Simulation summary

Q: What does r2SCAN on HSE06 geometries give for Be on B's site next to a vacancy of N in h-BN [P63/mmc] (at the measured lattice, charge +1, spin 1/2, about Cs symmetry, nucleus: B with 2 N at 1.38 Å, with the most spin, mean of 2 alike) (remark: this charge is never the stable one)?
A: The quadrupole coupling eQVzz/h of ¹¹B is -4.59 MHz and the net spin on the atom (in its Voronoi cell) is 0.358 electrons.